First-principles data

Q: What does RPBE//rev-vdW-DF2 give for the reaction CH3CH(CH3)CH2CH(CH3)CH3* → CH3CH(CH3)CH2C(CH3)CH3* + H* on Ru(10-11) (remark: not checked against measurements)?
A: The reaction energy (each species adsorbed separately) is 0.45 eV.

Task: estimate the rev-vdW-DF2//r2SCAN+rVV10 result for the reaction O-H* + MoO2Cl2 → O-MoO2Cl* + HCl at a full inhibitor layer of (dimethylamino)trimethylsilane (bound by SiMe3(NMe2) + H* → SiC3H9* + C2H7N; 2.0 per nm²) on OH/NH-covered β-Si<sub>3</sub>N<sub>4</sub>(0001), with 6.0 OH nm⁻² and 6.0 NH nm⁻² (surface cell area 1.50 nm²) (remark: not checked against measurements; the slab has a lower form).
Answer: reaction energy (from the separated reactants to the separated products) 0.62 eV

Q: What does optB88-vdW//rev-vdW-DF2 give for the dissociation of adsorbed SiClCH3 into adsorbed SiCH3 and adsorbed Cl on the Ru/Si-terminated (110) surface of CsCl-type RuSi (remark: not checked against measurements)?
A: The reaction energy (each species adsorbed separately) is 0.55 eV.

Q: What does r2SCAN+rVV10//rev-vdW-DF2 give for the reaction Rh(cod)(Cp)* + O* → Rh(cod)* + cyclo[CH(O)CHCHCHCH]* on Rh(111) (cod: 1,5-cyclooctadiene) (remark: this method puts whole depositions too far uphill; the slab's lower magnetic state isn't used)?
A: The reaction energy (each species adsorbed separately) is -1.09 eV.